Compound; Space group; Case; Functional; Remark; Result
BaRh2In; R-3m, No. 166; -; PET-OMat-S (machine-learned potential); without LO-TO splitting; ω_max(Γ) 199 cm^-1
Ti6Ga2As; P-62m, No. 189; (10-10) face, 12.1-Å-thick slab; r²SCAN; -; workfunction 4.1 eV
ordered Ge0.25Si0.75; Pmm2, No. 25; neutral Si-site vacancy (next to 1 Ge and 3 Si), in the germanium-rich limit, using a cell of 32 atoms; SCAN+rVV10; doubtful: it includes the strain energy of another functional's geometry; E_f 3.8 eV
InGa3AlP5; Cm; -; PET-OMat-S (machine-learned potential); -; elastic Debye temperature θ_D 398.1 K
Nb2Ta2VAl; C2/m, No. 12; -; WC; -; density of electronic states g(E) within roughly 0.4 eV on either side of the Fermi level 0.987 states/eV per atom
Hf3S2SeTe3; R3, No. 146; two-dimensional crystal, 1L; r²SCAN+D3(BJ); -; VBM depth below vacuum 4.9 eV
ScTi3; Pmmn, No. 59; (001) face, 15.7-Å-thick slab; DFT-LDA; -; workfunction 3.5 eV
Sr3Pd; Cmcm, No. 63; Ca substituting for Sr (14-fold site), site fraction 1/18; optB88-vdW; doubtful: it includes the strain energy of another functional's geometry; substitution energy E_sub 0.0 eV
TaSnS4; P2_1/m, No. 11; two-dimensional crystal, 1L; HSE06+D3(BJ); doubtful: it includes the strain energy of another functional's geometry; ΔH_f -0.8 eV per atom
SrCu2SnSb2; P-3m1, No. 164; neutral Cu-site vacancy, simulation box of 24 atoms; r²SCAN; -; "mean radial displacement of the defect's first coordination shell (positive outward) -0.082 angstrom; maximum change in position of a host atom 0.316 angstrom"
Ir3Si2; P-3m1, No. 164; (11-20) face, 7.9-Å-thick slab; HSE; -; calculated E_g 0.0 eV
TiTaNi2Si2; Amm2, No. 38; neutral Si-site vacancy (10-fold site), 24-atom supercell, referenced to the pure elements; r²SCAN+SOC; doubtful: it includes the strain energy of another functional's geometry; E_f 2.0 eV
Cs2AgAs; Cmcm, No. 63; neutral Cu interstitial, simulation box of 32 atoms; r²SCAN; -; maximum change in position of a host atom 0.365 angstrom
SrPt2CuGa; I-4m2, No. 119; (100) face, 8.3-Å-thick slab; r²SCAN; -; "mean nearest-neighbour distance 2.610 angstrom; geometric slab thickness excluding atomic radii 6.298 angstrom; shortest interatomic distance 2.454 angstrom"
Cs2CdAsH; P2_1/m, No. 11; (100) face, 7.2-Å-thick slab; HSE; -; calculated smallest valence-to-conduction band gap at the same k-point 1.746 eV
Ga6P2AsSb3; P3m1, No. 156; Se substituting for Sb (site 2 of 3), site fraction 1/9; BEEF-vdW; doubtful; substitution energy E_sub -0.5 eV
RbKMoCl4Br2; C2, No. 5; -; optPBE-vdW; -; "density of electronic states g(E) within roughly 0.4 eV on either side of the Fermi level 0.414 states/eV per atom; near-E_F spin polarization 99.68 %; largest local spin magnetic moment μ_spin 1.640 μB"
BaFe2Si2; I4/mmm; -; PET-OMat-S (machine-learned potential); -; "elastic stiffness c44 47.13 GPa; ν_VRH 0.224; polycrystalline longitudinal elastic wave velocity v_l 4.950 km s⁻¹; polycrystalline transverse sound velocity 2.954 km s⁻¹; elastic Debye temperature θ_D 362.4 K"
TiTa2B4; Immm, No. 71; -; HISS; -; density of electronic states g(E) within roughly 0.4 eV on either side of the Fermi level 0.146 states/eV per atom
TaV2Co5; I4/mmm; (100) surface, 7.2 Å film; r²SCAN; doubtful: it includes the strain energy of another functional's geometry; surface energy σ 3.2 J/m2
CaZnIn; Pnma, No. 62; neutral Ca-site vacancy, 24-atom supercell, referenced to the pure elements; MACE-MPA-0 (machine-learned potential); -; E_f 2.1 eV
Be2HgZnSe4; Cm; (010) surface, 9.7 Å film; TASK; -; calculated E_g 2.6 eV
ZrTi2N3; P-3m1; neutral Zr vacancy, 48-atom cell, from the pure elements; GGA-PBEsol; -; E_f 3.2 eV
Au5Sn; R32; Ga substituting for Au (next to 9 Au and 3 Sn), 1 in 20; TASK; doubtful; density of electronic states g(E) within roughly 0.4 eV on either side of the Fermi level 0.244 states/eV per atom
BaAuSn; -; slab model of the (100) surface, thickness: approx. 10 Å, indexing: ordered cell; r²SCAN; doubtful; workfunction 3.0 eV
Zr8N3O2; C2/m, No. 12; (110) face, 11.0-Å-thick slab; HSE; doubtful: it includes the strain energy of another functional's geometry; surface energy σ 1.9 J/m2
Ce2Pd4PtGa3; P-4m2, No. 115; -; GGA-PBEsol; -; "cell parameter a 3.960 angstrom; lattice constant c 11.63 angstrom; mass per unit volume 10.11 g/cm3; mean nearest-neighbour distance 2.608 angstrom; mean Pt–neighbor distance (8 nearest neighbors) 2.756 angstrom"
PtAg3; P-6m2; -; PET-MAD-S 1.6 (machine-learned potential); -; "elastic stiffness c44 18.96 GPa; ν_VRH 0.359"
VMo2CrN4; P3m1, No. 156; -; r²SCAN+rVV10; -; ΔH_f -0.8 eV per atom
Sc3O; R-3c, No. 167; (10-10) face, 8.1-Å-thick slab; SG4; -; calculated E_g 0.0 eV
Fe2Pt3Ni; P4/mmm, No. 123; (110) face, 7.6-Å-thick slab; HISS; -; workfunction 4.8 eV
NbWTi4Si2C8; Pm, No. 6; -; HSE; -; calculated E_g 0.0 eV